Simulation summary

Crystal	Symmetry	System	Method	Surface energy per unit area [J/m2]
RbCu4S4	P-3m1	(01-12) facet	GGA-PBE	0.32
La (lanthanum)	P6/mmm	(21-30) facet	GGA-PBE	0.80
YBr3	R-3	(0001) surface	r2SCAN+D4	0.06
Ra3BiBO3	P-421m	(0 0 1) facet	r2SCAN+rVV10	0.46
Mg10Pd9Au2	P-3	(11-20) facet	r²SCAN	1.24
ZnGa7Te8	R3m	(0001) facet	r²SCAN	0.05
SrMo2N3	R3m	(0001) facet	r2SCAN+rVV10	1.06
YScPd2	Fm-3m	(1 1 0) facet	GGA-PBE	1.01
Y2MgNi2	P4/mbm	(1 1 0) facet, no spin	r²SCAN	1.25
Y2CuO2I3	P4/nmm	(0 0 1) facet, another cut	r2SCAN+rVV10	0.13
DyIrSi3	I4mm	(112) surface	r²SCAN	1.41
Heusler LuCu2In	Fm-3m	(331) surface	r²SCAN	1.49